Computed values

At the GGA-PBE level, a (001)-oriented rutile-type PdF₂ surface (film thickness 5.2 Å) shows a D(E) averaged from about 0.2 eV below to about 0.2 eV above E_F of 0.873 states/eV per atom. At the GGA-PBEsol level, the (100) surface of ScPdZn intermetallic (Cmcm, No. 63) (film thickness 4.3 Å) shows a D(E) averaged from about 0.2 eV below to about 0.2 eV above E_F of 0.779 states/eV per atom. According to GGA-PBEsol, MnCoSn₂ intermetallic (Fm3̄m, No. 225) (remark: not the ground state) has a D(E) averaged from about 0.2 eV below to about 0.2 eV above E_F of 1.482 states/eV per atom, a mean Fermi velocity ⟨v_F⟩ of 2.156 10⁵ m/s, a spin polarization P close to the Fermi level of -55.50 %, an elastic constant C11 of 90.94 GPa, an elastic constant C12 of 85.08 GPa and an elastic constant C44 of -14.17 GPa. At the GGA-PBE level, the (100) surface of TiTaSi₂ (titanium tantalum silicide) (Immm, No. 71) (film thickness 5.4 Å) (remark: doubtful) shows a D(E) averaged from about 0.2 eV below to about 0.2 eV above E_F of 0.832 states/eV per atom. According to GGA-PBE, a (112̄0)-oriented PtSeTe surface (P3m1, No. 156) (film thickness 7.8 Å) has a D(E) averaged from about 0.2 eV below to about 0.2 eV above E_F of 0.682 states/eV per atom. According to rev-vdW-DF2, a two-dimensional crystal of ordered W₀.₅Mo₀.₅Te₂ (Pmn2₁, No. 31) (2L) has a D(E) averaged from about 0.2 eV below to about 0.2 eV above E_F of 0.205 states/eV per atom. At the GGA-PBE level, the (10-10) surface of NiAs-type PtSb (P63/mmc) (3.7 Å film) shows a D(E) averaged from about 0.2 eV below to about 0.2 eV above E_F of 0.897 states/eV per atom. According to WC, a (001) slab of NiSi (nickel silicide) (thickness: approx. 8 Å) (remark: doubtful) has a D(E) averaged from about 0.2 eV below to about 0.2 eV above E_F of 0.507 states/eV per atom. According to PBE+D3(BJ), a two-dimensional crystal of ordered Hf₀.₅Ti₀.₅SSe (Pm, No. 6) (number of layers: 1) (remark: doubtful) has a D(E) averaged from about 0.2 eV below to about 0.2 eV above E_F of 0.091 states/eV per atom. At the DFT-LDA level, KTiPBr (R3m, No. 160) shows a D(E) averaged from about 0.2 eV below to about 0.2 eV above E_F of 0.538 states/eV per atom, a mean Fermi velocity ⟨v_F⟩ of 0.970 10⁵ m/s, a spin polarization P close to the Fermi level of 87.33 % and a highest spin magnetic moment among all atomic sites of 1.009 μB. At the r2SCAN meta-GGA level, the (010) surface of V2HfTa2C5 (Immm) (4.4 Å film) shows a D(E) averaged from about 0.2 eV below to about 0.2 eV above E_F of 0.333 states/eV per atom. At the RPBE level, FeB-type TiSi (Pnma) shows a D(E) averaged from about 0.2 eV below to about 0.2 eV above E_F of 0.310 states/eV per atom. According to GGA-PBE, the (110) surface of L10 FePt (P4/mmm) (7.6 Å film) has a D(E) averaged from about 0.2 eV below to about 0.2 eV above E_F of 1.098 states/eV per atom, a spin polarization P close to the Fermi level of -51.47 % and a highest spin magnetic moment among all atomic sites of 3.087 μB. According to PW91, a (101̄0) slab of PdTe₂ (palladium telluride) (approx. thickness 11 Å, Se instead of the outermost Te) has a D(E) averaged from about 0.2 eV below to about 0.2 eV above E_F of 0.521 states/eV per atom. According to rVV10, ordered Hf₀.₅Ti₀.₅Se₂ (C2/m, No. 12) has a D(E) averaged from about 0.2 eV below to about 0.2 eV above E_F of 0.213 states/eV per atom. At the GGA-PBEsol level, the (010) surface of TaW₃Ag intermetallic (Cm, No. 8) (film thickness 6.8 Å) shows a D(E) averaged from about 0.2 eV below to about 0.2 eV above E_F of 0.853 states/eV per atom. At the GGA-PBEsol level, MoP (P-6m2) shows a D(E) averaged from about 0.2 eV below to about 0.2 eV above E_F of 0.407 states/eV per atom and a mean Fermi velocity ⟨v_F⟩ of 6.026 10⁵ m/s. At the GGA-PBE level, the (112̄0) surface of AlB₂ (aluminum boride) (P6/mmm, No. 191) (film thickness 10.5 Å) shows a D(E) averaged from about 0.2 eV below to about 0.2 eV above E_F of 0.168 states/eV per atom. At the r2SCAN meta-GGA level, ScGe (scandium germanide) (Cmcm, No. 63) shows a D(E) averaged from about 0.2 eV below to about 0.2 eV above E_F of 0.459 states/eV per atom and a mean Fermi velocity ⟨v_F⟩ of 4.781 10⁵ m/s. According to GGA-PBE, the (0001) surface of AgAl (R-3m) (9.0 Å film) (remark: doubtful) has a D(E) averaged from about 0.2 eV below to about 0.2 eV above E_F of 0.353 states/eV per atom. According to DFT-LDA, the (001) surface of LaTiGe2 (Cmcm) (6.2 Å film) has a D(E) averaged from about 0.2 eV below to about 0.2 eV above E_F of 1.250 states/eV per atom. According to GGA-PBE, Pt₂Rh intermetallic (P3̄m1, No. 164) has a D(E) averaged from about 0.2 eV below to about 0.2 eV above E_F of 1.920 states/eV per atom and a mean Fermi velocity ⟨v_F⟩ of 3.505 10⁵ m/s. According to GGA-PBE, a (0001) slab of WSi₂ (tungsten silicide) (approx. thickness 9 Å, Sn instead of the outermost Si) has a D(E) averaged from about 0.2 eV below to about 0.2 eV above E_F of 0.731 states/eV per atom. At the GGA-PBE level, the (001) surface of rutile WO2 (P42/mnm) (5.4 Å film) shows a D(E) averaged from about 0.2 eV below to about 0.2 eV above E_F of 0.185 states/eV per atom. According to r2SCAN meta-GGA, the (100) surface of ThCu₂Si₂ (thorium copper silicide) (I4/mmm, No. 139) (film thickness 4.1 Å) (remark: doubtful) has a D(E) averaged from about 0.2 eV below to about 0.2 eV above E_F of 0.530 states/eV per atom. At the GGA-PBEsol level, the (110) surface of MoN (molybdenum nitride) (I4/mmm, No. 139) (film thickness 4.0 Å) shows a D(E) averaged from about 0.2 eV below to about 0.2 eV above E_F of 0.415 states/eV per atom. According to PBE+D3(BJ), ordered Zr₀.₅Ti₀.₅Te₂ (P2/m, No. 10) has a D(E) averaged from about 0.2 eV below to about 0.2 eV above E_F of 0.381 states/eV per atom. According to GGA-PBE, a (010)-oriented ordered W₀.₂₅Mo₀.₇₅ surface (Cmmm, No. 65) (film thickness 4.5 Å) (remark: doubtful) has a D(E) averaged from about 0.2 eV below to about 0.2 eV above E_F of 1.150 states/eV per atom. At the DFT-LDA level, a (101̄0) slab of Ru (thickness: approx. 9 Å) shows a D(E) averaged from about 0.2 eV below to about 0.2 eV above E_F of 1.252 states/eV per atom. According to BLYP, a (110) slab of NiZn intermetallic (approx. thickness 8 Å, Hg instead of the outermost Zn) has a D(E) averaged from about 0.2 eV below to about 0.2 eV above E_F of 0.566 states/eV per atom. According to WC, L11 PtCu (R-3m) has a D(E) averaged from about 0.2 eV below to about 0.2 eV above E_F of 0.435 states/eV per atom and a mean Fermi velocity ⟨v_F⟩ of 7.261 10⁵ m/s. At the GGA-PBE level, AlBAs2 (C2/m) shows a D(E) averaged from about 0.2 eV below to about 0.2 eV above E_F of 0.108 states/eV per atom.